compound	case	method	remark	transition-state Bader charge of the reacting Ru atom [e]	transition-state Bader charge of the reacting C atom [e]	transition-state Bader charge of the reacting H atom [e]
clean (0001) surface of ruthenium	reaction Ru(tmm)(CO)3 → C7H5O3Ru* + H* (by C-H scission; Ru(tmm)(CO)3 = tricarbonyl(trimethylenemethane)ruthenium) at a full inhibitor layer of HCOOH (bound by HCOOH → CHO2* + ½ H2; 7.6 per nm²), less one molecule per cell,, surface cell area 1.57 nm²	r2SCAN+rVV10	an unconfirmed saddle; the inhibitors move aside, over an unknown barrier	0.15	-0.38	-0.03